First-principles data

[RPBE//r²SCAN+rVV10] otherwise clean Si(001)-2×1 with an in-plane strain of +1.5%, reaction SiH3* → SiH2* + H* (decomposition of an adsorbed fragment; the group's H moves to a surface Si atom that is three or more bonds from its site, and its Si atom bonds to a surface Si atom that is two bonds from its site) at the two atoms of one dimer (Si-SiH3 and Si-H), 2.44 nm² cell (remark: r2SCAN+rVV10 missed its lab check on barriers; a bare dimer is flat rather than buckled in some state; a lower path may exist; a spin crossing wasn't calculated; on this stretched face a flat dimer may be lower): E_a = 1.12 eV, activation energy for the back reaction = 1.41 eV
[ωB97M-V//r²SCAN+rVV10] amorphous SiO2 (4.1 OH/nm²), etch step (*O)2SiF2 + HCl(g) + H2O(g) → (*O)SiClF2 + *OH + H2O(g) (HCl breaking the Si-O back bond, with H2O as the proton's relay; once the site has reacted with 1 HF), at a site where one Si atom starts bonded to F at 1.57, F at 1.58, O at 1.59, O at 1.61 Å, 1.45 nm² cell (remark: r2SCAN+rVV10 missed its lab check on barriers; one patch of a glass that a learned potential made; one site of one small amorphous model; the surface is metastable, as it has a lower form): E(TS) − E(adsorbed state) = 0.90 eV, energy of the transition state relative to the isolated reactants = -0.13 eV, reverse barrier from the adsorbed products = 0.34 eV, highest overall barrier between any state and a later state, with the desorption step counted = 1.05 eV